HSE06 predicts that CaIrSn intermetallic in No. 129 ((001) plane strained biaxially by -1.5%) has a computed band gap of 0.00 eV. HSE12 predicts that Cd3MgSeSTe2 in No. 6 has a longitudinal speed of sound in a polycrystal of 3.697 km/s, a transverse speed of sound in a polycrystal of 1.797 km/s and an elastic Debye temperature of 192.7 K. r2SCAN predicts that BaSb2Al2O7 in No. 155 (-1.2% uniaxial strain parallel to [11-20]) has a volume of 17.2 Å³/atom. DD-RSH-CAM+SOC predicts that Au4Fr4Se3S in No. 44 (under 1.5 GPa pressure) has a computed band gap of 3.12 eV. rev-vdW-DF2 predicts that HfZrS4 in P-3m1 (+0.75% biaxial strain in the (0001) plane) has a volume of 22.6 Å³/atom. HSE06 predicts that VTaSi (vanadium tantalum silicide) in No. 129 (same cell size and shape as HfTaSi) has a computed band gap of 0.00 eV. r2SCAN gives Zn4Cu2Au4ZrHf in No. 12 a density of 12.29 g/cm³, a mean distance to the nearest neighbour of 2.635 Å, a lattice constant a of 13.99 Å, a lattice constant b of 4.377 Å, a lattice constant c of 7.589 Å and a β of the conventional cell of 122.7 °. PET-OMAD-S (machine-learned potential) gives LiBiTe2 (lithium bismuth telluride) in No. 166 a bulk modulus of 31 GPa. r2SCAN predicts that BaMg2O3 in Immm (at 12 GPa) has a static dielectric constant of 12.0. HSE06 gives Rb4PbP2 (rubidium lead phosphide) in No. 166 (remark: without LO-TO splitting) a highest zone-center phonon of 208 cm-1. HSE06 gives AlInWO6 (aluminum indium tungsten oxide) in No. 149 a computed band gap of 3.68 eV. PBEsol+DMFT gives TiPb2Se2S2 in No. 42 a computed band gap of 1.84 eV.